DFT results

formula & system & functional & remark & result \\
\hline
5-layer stack of MoS2 in AbA CaC BcB CaC AbA stacking & site order: bottom to top, uppercase = anion & optB86b-vdW & not checked against measurements & mean electrostatic potential at layer 2's atoms minus layer 1's (from the bottom) 66.8 mV; mean electrostatic potential at layer 3's atoms minus layer 2's (from the bottom) 58.5 mV; mean electrostatic potential at layer 4's atoms minus layer 3's (from the bottom) -58.5 mV; mean electrostatic potential at layer 5's atoms minus layer 4's (from the bottom) -66.8 mV \\
5-layer stack of WS2 in AbA BaB AcA CaC AcA stacking & site order: bottom to top, uppercase = anion & r2SCAN+rVV10 & not checked against measurements & mean electrostatic potential at layer 2's atoms minus layer 1's (from the bottom) 7.2 mV; electron transfer upward from layer 1 to layer 2 -0.10 ×10¹² cm⁻²; mean electrostatic potential at layer 3's atoms minus layer 2's (from the bottom) -55.0 mV; electron transfer upward from layer 2 to layer 3 1.70 ×10¹² cm⁻²; mean electrostatic potential at layer 4's atoms minus layer 3's (from the bottom) -0.9 mV; electron transfer upward from layer 3 to layer 4 -0.02 ×10¹² cm⁻² \\